Computed values

[r2SCAN+rVV10] t-ZrO2 (100) slab in vacuum (P42/nmc, 8 cation layers), indexed in a 3.6 × 3.6 × 5.2 Å basis, double-sided H2O adsorption, 3 per side per 37 Å² cell (remark: this method missed its lab check): surface formation energy (mean of both faces, relative to the crystal and free H2O at 0 K) = -0.12 J/m²
[HSE06 on r2SCAN+rVV10 geometries] free-standing HfO2 slab (parent phase: non-polar orthorhombic Pbcn, orientation: (001), cation layers: 5), indices based on a 4.9 × 5.7 × 5.2 Å unit cell, bare surfaces (remark: not checked against measurements): surface formation energy (mean of both faces) = 1.66 J/m², E − E(bulk monoclinic P21/c) = 643.3 meV per cation, total energy of the corresponding bulk phase relative to the bulk m-phase (P21/c) = 65.5 meV per cation, absolute vacuum-level difference between the two surfaces = 0.00 eV
[PBEsol on r2SCAN+rVV10 geometries] t-Hf0.5Zr0.5O2 (100) slab in vacuum (P42/nmc, 8 cation layers), layered order with alternate Hf and Zr planes, 3.6 × 3.6 × 5.2 Å reference cell for indices, 2×1 in-plane repeat, no surface passivation (remark: not checked against measurements; it may have no barrier to the lower form; only metastable): surface formation energy (mean of both faces) = 1.60 J/m², E − E(bulk monoclinic P21/c) = 571.0 meV per cation, absolute vacuum-level difference between the two surfaces = 1.41 eV